| crystal | space group | system | method | surface energy [J/m2] |
|---|---|---|---|---|
| InCdAgPo₃ | Cm | (112) surface | r2SCAN | 0.23 |
| BaLaO | P4/nmm | (001) surface | r2SCAN | 0.45 |
| Hg2ZnTe3 | Cc | (010) surface | r2SCAN | 0.19 |
| Ga2SnO4 | Ama2 | (131) surface | r2SCAN | 0.96 |